According to r2SCAN+U, FeNaO₂ in P6₃mc has a ρ of 4.29 g/cm3 and an energy relative to competing phases of 34 meV per atom. Measurements on FeNaO2 (phase not stated) find a density of 4.05 g/cm³.